Simulation summary

When the ligand transfer F* + BCl3 → Cl* + BFCl2, which hands Cl to a top Al atom (originally bonded to 2 O and 2 F) on am-Al2O3 with 7.2 F per nm² of surface (1.11 nm² cell) is calculated with r2SCAN+rVV10 (remark: one patch of a glass that a learned potential made; the surface is metastable, as it has a lower form), the d_Cl-Al (new bond, product) is 2.08 angstrom.